Calculated properties

Formula & Case & Theory & Remark & Result \\
\hline
clean amorphous InGaZnO4 & In atom (bonded to 3 Cl, and to 2 O of the surface) of intact adsorbed InCl3, surface coverage 0.86 nm⁻² & PBEsol ΔSCF on r²SCAN+rVV10 geometries & its lab check passed, but had no case like this; one small patch, and a learned potential made the glass & In 3d5/2 chemical shift referenced to the substrate's own In 3d5/2 line 0.80 eV \\
fluorinated (111)-oriented bixbyite In2O3 surface with 3.4 μ-F per nm² & surface In atom (bonded to 5 O and F; 1.3 Å below the surface's top heavy atom; one of 3 alike) & r²SCAN ΔSCF on r²SCAN+rVV10 geometries & its lab check passed, but had no case like this & In 3d5/2 chemical shift referenced to the substrate's own In 3d5/2 line 0.29 eV; initial-state contribution to the In 3d5/2 core-level shift relative to the substrate peak 0.13 eV; final-state relaxation term in BE(In 3d5/2) − BE(substrate In 3d5/2) 0.16 eV \\